According to r²SCAN ΔSCF, a barium substitutional on zirconium in monoclinic zirconium(IV) oxide (P21/c, no. 14) (charge -2, atom: O with 2 Zr at 1.94 to 2.07 Å and 1 Ba at 2.42 Å, 2.4 Å from the defect) (remark: such values missed their lab check; HSE06 may give another structure) has an O 1s core-level shift relative to the same site in the perfect crystal of -0.90 eV, a ΔEB(O 1s) relative to the perfect-crystal O site average of -1.12 eV, an initial-state O 1s binding-energy shift with respect to the corresponding site in the pristine crystal of -0.89 eV and a screening contribution to the O 1s binding-energy shift with respect to the corresponding site in the pristine crystal of -0.01 eV.
According to HSE06 ΔSCF on r²SCAN geometries, an arsenic substitutional on oxygen in alpha-aluminum(III) oxide (charge -1, atom: O with 4 Al at 1.78 to 2.20 Å, 2.8 Å from the defect) (remark: such values missed their lab check) has an O 1s core-level shift relative to the perfect crystal of -1.19 eV.
At the HSE06 ΔSCF on r²SCAN geometries level, an O atom (neighbours Ga at 1.86 Å (which has 4 O), Ga at 1.88 Å (4 O), In at 2.16 Å (5 O)) in amorphous InGaZnO4 of low density (4.75 g/cm³) (defect-free, quenched sample 2) (remark: not checked against measurements; a learned potential made the glass) shows an O 1s core-level shift (CLS) from the mean O binding energy in the pristine film of 0.58 eV.
According to r²SCAN ΔSCF on HSE06+D3(BJ) geometries, an O atom (bonded to 3 Hf at 2.05 to 2.29 Å; 6.3 Å into the amorphous HfO2 from the interface) in a stack of amorphous HfO2 on single-layer WS2 (remark: atoms' shifts narrowly missed their lab check; one small model of the interface) has a ΔEB(O 1s) referenced to the average line position inside the a-HfO2 layer of -0.30 eV.
At the HSE06 ΔSCF level, an O atom (bonded to 2 Si at 1.64 to 1.66 Å with an angle of 137°; 2.9 Å from the defect's centre; 1.2 Å into the amorphous SiO2 from the interface) at a regular Si-Si bond with added NH (charge 0; 1.4 Å into the Si from the interface) in a stack of Si(001) with an overlayer of SiO2 (model 2) (remark: atoms' shifts narrowly missed their lab check; one small model of the interface) shows a change in the same atom's O 1s binding energy on introducing the defect of 0.13 eV.
According to r²SCAN ΔSCF on r²SCAN+rVV10 geometries, an O atom (in CO2; bonded to C, and to Si of the surface) of reacted CO2 (turned into C2H3O2 (with CH3 from the slab, on Si)) on am-SiO2 with a surface concentration of 4.1 Si-CH3 moieties per nm² (adsorbed at a surface density of 0.69 × 10¹⁴ per cm²) (remark: not checked against measurements; one small patch, and a learned potential made the glass; other products may be lower) has an O 1s XPS chemical shift referenced to the O atom bonded to C in the free CO2 molecule of -3.52 eV, an initial-state contribution to the O 1s core-level shift relative to O bonded to C in gas-phase CO2 of -1.53 eV and an O 1s BE shift due to final-state effects, referenced to O bound to C in CO2 vapor of -1.99 eV.
At the HSE06 ΔSCF on r²SCAN geometries level, a hydroxyl's O at an O vacancy holding two H (charge +2) in amorphous indium gallium zinc oxide with an atomic ratio of In:Ga:Zn = 1:1:2 (remark: a learned potential made the glass; without the cell's charged background, about 0.2 eV higher per unit of positive charge; some sites include a lasting rearrangement of the glass) shows an O 1s core-level shift (CLS) averaged over 5 sites and referenced to the mean O binding energy in the defect-free film of 1.72 eV, a lowest of 5 site-resolved oxygen 1s binding-energy shifts, with the oxygen mean in the defect-free film taken as zero of 1.30 eV and an O 1s core-level shift (CLS) from the mean O 1s BE of the defect-free film, maximum across 5 sites of 2.05 eV.
At the PBEsol ΔSCF on r²SCAN geometries level, an O atom (bonded to 1 Si at 1.60 Å and 1 Mo at 1.95 Å with an angle of 151°; 2.0 Å into the amorphous SiO2 from the electrode's outer plane) in a stack of amorphous SiO2 between Mo(110) electrodes with 1.8 more O per nm² (remark: atoms' shifts narrowly missed their lab check; one small model of the interface; the stack has a lower, rebuilt form; the shift's zero is unsure by a few tenths of an eV) shows an EB − ⟨EB⟩ for O 1s (average taken in amorphous SiO2, 3–5.5 Å from the metal) of -1.81 eV, an initial-state O 1s binding-energy shift, referenced to the average in the a-SiO2 at 3–5.5 Å from the metal of -0.30 eV and an electronic relaxation contribution to the O 1s BE shift vs. the average over oxygen atoms 3 to 5.5 Å from the metal in amorphous SiO2 of -1.51 eV.
At the r²SCAN ΔSCF level, an O atom (of a hydroxyl; neighbours In at 2.09 Å (which has 6 O), In at 2.15 Å (6 O); H at 1.002 Å; 1.0 Å from the defect) at interstitial H (charge +1; as a hydroxyl; nearest metals In at 2.5 Å, In at 2.5 Å, In at 3.0 Å, In at 3.0 Å and In at 3.0 Å) in amorphous indium gallium zinc oxide with an atomic ratio of In:Ga:Zn = 5:1:3 (remark: a learned potential made the glass; without the cell's charged background, about 0.2 eV higher per unit of positive charge) shows an O 1s core-level shift (CLS) from the mean O binding energy in the pristine film of 0.77 eV.
According to r²SCAN ΔSCF, Ga on Zn's site next to a vacancy of Zn in wurtzite ZnO (P63mc) (charge -1, atom: O with 1 Ga at 1.81 Å and 2 Zn at 1.92 to 1.93 Å, 1.8 Å from the defect) (remark: such values missed their lab check) has an O 1s core-level shift relative to the perfect crystal of -0.58 eV, an initial-state contribution to the O 1s core-level shift relative to the perfect crystal of -0.80 eV and a final-state term of the O 1s CLS (referenced to the defect-free bulk) of 0.22 eV.
At the HSE06 ΔSCF on r²SCAN geometries level, an O atom (neighbours Zn at 2.05 Å (which has 4 O), In at 2.13 Å (5 O), In at 2.13 Å (5 O), In at 2.14 Å (6 O); 2.67 Å from the defect) at an O vacancy (charge 0; the missing O was bonded to 3 In and 1 Zn; nearest metals Zn at 1.9 Å, In at 2.1 Å, In at 2.2 Å, In at 2.7 Å and Zn at 3.3 Å) in non-crystalline In-Zn oxide of metal composition In:Zn = 1:1 (remark: not checked against measurements; a learned potential made the glass; the structure isn't a minimum in HSE06; it may ionize in a larger cell) shows an O 1s core-level shift (CLS) from the mean O binding energy in the pristine film of -0.06 eV.
According to HSE06 ΔSCF on r²SCAN+rVV10 geometries, an O atom (bonded to C, and to Ga of the surface) of intact adsorbed acetic acid on bare GaAs (110) substrate (adsorbed at a surface density of 0.74 × 10¹⁴ per cm²) (remark: not checked against measurements; less sure, as electrons probably drifted into a level that the hole pulls down) has an O 1s XPS chemical shift referenced to the O atom bonded to C in the free AcOH molecule of -0.31 eV.